Computed values

Within PBE, HfTiN2 in Pmmn is found to have a bulk modulus K of 256 GPa.